Calculated properties

HfRhNiZn (space group #119), Zr$_{\mathrm{Hf}}$ center, 1 in 8 by HISS -> density of states within about 0.4 eV of the Fermi level 0.271 states/eV per atom
LiH3N3C3O3Cl (space group R3m) by PBE0 -> calculated widest gap near the Fermi level 7.184 eV, calculated gap between filled and empty levels 7.184 eV